How well do first-principles methods describe gamma-GaSe (R3m)?

### Highest zone-center phonon (calculated without LO-TO splitting)
| source | value | notes |
|---|---|---|
| vdW-DF-cx | 304.3 cm⁻¹ | calculated |
| PET-OMAD-S+D3(BJ) (machine-learned potential) | 306.6 cm⁻¹ | calculated |
| r2SCAN+D3(BJ)-ATM | 309.6 cm⁻¹ | calculated |
| PET-MAD-S 1.6+D3(BJ) (machine-learned potential) | 304.7 cm⁻¹ | calculated |
| LDA | 312.4 cm⁻¹ | calculated |
| MACE-MPA-0+D3(BJ) (machine-learned potential) | 292.5 cm⁻¹ | calculated |
| r2SCAN+D3(BJ) | 312 cm⁻¹ | calculated |
| rev-vdW-DF2 | 297.2 cm⁻¹ | calculated |
| SevenNet-l3i5+D3(BJ) (machine-learned potential) | 285.7 cm⁻¹ | calculated |
| SevenNet-0+D3(BJ) (machine-learned potential) | 285.1 cm⁻¹ | calculated |
| PBE+D3(BJ) | 309.3 cm⁻¹ | calculated |
| r2SCAN+rVV10 | 309 cm⁻¹ | calculated |
| HSE06+D3 | 311.9 cm⁻¹ | calculated |
| r2SCAN+D4 | 309.9 cm⁻¹ | calculated |
| expt. | 307.4 cm⁻¹ | γ, single crystal, 298 K, A1 mode, Raman scattering |